First-principles data

Compound  Case  Method  Remark  Initial-state chemical shift of the O 1s binding energy from its mean in the defect-free film [eV]  Initial-state chemical shift of the O 1s XPS binding energy from the same atom's defect-free value [eV]
low-density a-InGaZnO4 model with ρ = 4.75 g·cm⁻³  O atom (bonded to 2 In and 1 Zn; 3.40 Å from the defect) at interstitial H (charge -1; as H on metal; nearest metals Zn at 1.7 Å, In at 1.8 Å, Zn at 2.9 Å, In at 3.2 Å and Ga at 3.3 Å)  r²SCAN  not checked against measurements; a learned potential made the glass; usually not the lowest form at this charge; without the cell's charged background, about 0.2 eV higher per unit of positive charge; with the core hole its sign may differ  -0.16  -0.22
amorphous phase of In-Ga-Zn-O with 1:2:1 cation stoichiometry  O atom (bonded to 2 Ga and 1 Zn; 3.37 Å from the defect) at interstitial H (charge +1; as a hydroxyl; nearest metals Ga at 2.5 Å, Ga at 2.5 Å, In at 2.6 Å, Ga at 2.9 Å and Ga at 3.3 Å)  r²SCAN  not checked against measurements; a learned potential made the glass; without the cell's charged background, about 0.2 eV higher per unit of positive charge; with the core hole its sign may differ  -0.18  0.00